crystal	space group	system	functional	E_surf [J/m²]
cubic CrAl7	Fm-3m, No. 225	(211) slab	DFT (r2SCAN)	1.23